Computed values

compound, symmetry, case, theory, Seebeck coefficient at 900 K and a carrier concentration of 1e+18 cm⁻³ [uV/K], Seebeck coefficient at 900 K and a carrier concentration of 1e+19 cm⁻³ [uV/K], Seebeck coefficient at 900 K and a carrier concentration of 1e+20 cm⁻³ [uV/K]
monoclinic Zn₂GeSiN₄, P2₁, electrons in the conduction band, HSE06 + SOC, -476, -281, -113